crystal & space group & case & theory & remark & result \\
\hline
MgRhCo2C & Pmmm, no. 47 & Li dopant on a Mg site, 1 in 6 & PBEsol & - & ΔE_sub 0.8 eV \\
BeTlCl3 & C2/m, no. 12 & (001) face, 10.5 Å film & r²SCAN & - & ionization potential 7.3 eV \\
H4FeO2Br2 & C2/m & - & r2SCAN+rVV10 & - & largest atomic spin magnetic moment 3.493 Bohr magnetons \\
LiW15 & R-3m & close pair & r²SCAN & - & closest separation of the Li atom pair 2.628 Å \\
HfZr3Bi4 & Pmmn, no. 59 & - & PBEsol & - & mean density of states in a window of roughly ±0.4 eV centred on EF 0.601 states/eV per atom \\
Sr2TiTaO6 & Fm-3m, no. 225 & neutral Sr on the Ti site, 40-atom cell & EV93 & - & mean density of states in a window of roughly ±0.4 eV centred on EF 0.129 states/eV per atom \\
K2ZrTaO6 & Fm-3m, no. 225 & neutral Zr interstitial, 40-atom cell, from the pure elements & HSE06 & doubtful: it includes the strain energy of another functional's geometry & defect formation energy -11.3 eV \\
zircon-type ScAsO4 & I41/amd & (110) surface, 4.8 Å film & r²SCAN & - & ionization potential 8.2 eV \\
HfTiNiSi2 & I-4m2, no. 119 & (100) face, 3.8 Å film & r2SCAN+rVV10 & - & conduction band minimum below the vacuum level 3.4 eV \\
Fe4RuSi7 & I4/mmm, no. 139 & middle pair & PET-OMat-S (machine-learned potential) & - & E(pair) − E(isolated defects) 0.884 eV \\
MoO2 (molybdenum dioxide) & Fm-3m, no. 225 & P dopant on an O site, 1 in 32 & LDA & doubtful: the moment doesn't fit the electron count, so bands are partly filled on this k-mesh & total spin magnetic moment of the cell 22.17 Bohr magnetons; largest atomic spin magnetic moment 1.017 Bohr magnetons \\
TiNbWAl & P4mm, no. 99 & (110) face, 9.2 Å film & PBEsol & - & mean density of states in a window of roughly ±0.2 eV centred on EF 0.861 states/eV per atom \\
Cd3ZnSe2Te2 & Amm2, no. 38 & neutral Te on the Zn site, 32-atom cell, from the pure elements & r²SCAN & - & defect formation energy 2.7 eV \\
Ti2Ag & I4/mmm & Ca substituting for Ti, 1 in 18 & PBEsol & - & mean density of states in a window of roughly ±0.4 eV centred on EF 0.762 states/eV per atom \\
ZrV2O7 (zirconium vanadate) & Pa-3, no. 205 & Hf dopant on a vanadium site, 1 in 8 & r²SCAN & - & total spin magnetic moment of the cell 1 Bohr magnetons; largest atomic spin magnetic moment 0.096 Bohr magnetons \\
LaRhGe & I4_1md, no. 109 & - & PBEsol & - & second-order elastic constant C33 162.5 GPa; second-order elastic constant C44 11.26 GPa; ν (Hill average) 0.419; polycrystalline longitudinal elastic wave velocity vl 4.045 km s⁻¹; transverse sound velocity vt of the polycrystalline aggregate 1.507 km s⁻¹; Debye temperature from elastic constants 181.8 K \\